Simulation summary

## an extra C atom in amorphous Ti35Al15N50, in one cell, at the highest saddle of the easiest endless path, with nearby atoms N 1.81, Ti 2.00, Ti 2.02, Ti 2.06, Ti 2.19, Ti 2.24 Å away, without zero-point energy
PBEsol on rescaled r²SCAN geometries results
remark: not checked against measurements; an unconverged hop may be higher; for H in metallic glasses such barriers are mostly above the measured ones; a learned potential made the glass
E_a,perm per atom (diamond reference): 3.11 eV